r²SCAN with spin–orbit coupling run on BaSb3 (C2/m) (remark: The undoped crystal's own electrons and holes change the coefficient by 10 μV/K or more up to 10²⁰ per cm³ at 300 K, up to 10²⁰ at 600 K and up to 10²¹ at 900 K, and the second set's often at heavier doping and lower temperature too. Those values, of which some even have their sign reversed, hang on the overlap, and on giving electrons and holes the same relaxation time. r2SCAN can close a real gap. HSE06 gives these bands no gap) finished: undoped Seebeck coefficient (300 K) = 2 μV/K, undoped Seebeck coefficient (600 K) = -3 μV/K, undoped Seebeck coefficient (900 K) = -12 μV/K
r2SCAN meta-GGA run on monoclinic La3Si2O8Cl (#15) finished: mean on site force constant (La) = 176 N/m, mean on site force constant (Si) = 753 N/m, mean on site force constant (O) = 262 N/m, mean on site force constant (Cl) = 62 N/m
r²SCAN+U run on orthorhombic SnMnCaO4 (#74), 600 K finished: lattice thermal conductivity = 3.6 W/(m K), isotopically pure lattice thermal conductivity = 3.6 W/(m K), lattice thermal conductivity in 100 nm grains = 2.9 W/(m K), lattice thermal diffusivity = 1.2 mm²/s, isochoric heat capacity = 2.85 MJ/(m³ K), heat capacity weighted anharmonic linewidth percent of frequency = 5.6
r²SCAN+rVV10 run on orthorhombic Ag2SrSiSe4 (#23) finished: formation energy = -0.86 eV/atom